Calculated properties

According to PBEsol, La<sub>2</sub>ZrTiO<sub>7</sub> [Imma, orthorhombic] has a calculated largest spacing between adjacent energy levels near the Fermi level of 3.098 eV and a calculated E<sub>LUMO</sub> − E<sub>HOMO</sub> of 3.098 eV.